Computed values

compound; case; method; remark; binding energy (positive if bound) relative to interstitial H 5.3 Å into the amorphous In3GaZn2O8 (Fermi level at the VBM of amorphous In3GaZn2O8) [eV]; binding energy (positive if bound) relative to interstitial H 5.3 Å into the amorphous In3GaZn2O8 (Fermi level at mid-gap of amorphous In3GaZn2O8) [eV]; binding energy (positive if bound) relative to interstitial H 5.3 Å into the amorphous In3GaZn2O8 (Fermi level at the CBM of amorphous In3GaZn2O8) [eV]
C_O + H near the interface of amorphous Al₂O₃ on amorphous In₃GaZn₂O₈; in the amorphous In₃GaZn₂O₈, 2.3 Å away from interface 1; HSE06; "one site in one model; includes a wider rearrangement of the stack; an unsure charge correction; the passivant doesn't stay bonded at the defect; its depth differs with its charge; not checked against measurements"; -0.70; -0.70; -0.70